Computed values

With r²SCAN+rVV10, we obtain for a capacitor at V = 0 (film: wurtzite Al0.67Sc0.33N (0001), both electrodes: TiN (111) with Ti termination) (8 cation planes thick, ordered alloy with zigzag chains of the rarer cation, rock-salt TiN strained to fit the film, abrupt single-domain model, polarized from bottom to top, with one added N atom in the layer of cation plane 5 from the bottom, one per 55 Å², neutral cell, planes counted from the interface that the polarization points away from) (remark: not checked against measurements; the electrode is strained by up to 5.6%) a mean cation Bader charge q_Bader in cation plane 1 of 2.15 e, a mean cation Bader charge q_Bader in cation plane 2 of 2.23 e, a mean cation Bader charge q_Bader in cation plane 3 of 2.23 e, a mean cation Bader charge q_Bader in cation plane 4 of 2.23 e, a mean cation Bader charge q_Bader in cation plane 5 of 2.23 e and a mean cation Bader charge q_Bader in cation plane 6 of 2.23 e.
Calculations on a shorted capacitor of tetragonal (P4mm) BaTiO3 (001) on SrO-ended SrRuO3(001) and under Pd(001) (17 cation planes thick, ending in TiO2, cubic perovskite SrRuO3 and fcc Pd strained to fit the film, abrupt single-domain model, polarized away from the top interface, planes counted from the interface that the polarization points away from) with r²SCAN+rVV10 (remark: not checked against measurements) yield a mean cation Bader charge q_Bader in cation plane 1 of 2.18 e, a mean cation Bader charge q_Bader in cation plane 2 of 1.57 e, a mean cation Bader charge q_Bader in cation plane 3 of 2.29 e, a mean cation Bader charge q_Bader in cation plane 4 of 1.56 e, a mean cation Bader charge q_Bader in cation plane 5 of 2.29 e and a mean cation Bader charge q_Bader in cation plane 6 of 1.56 e.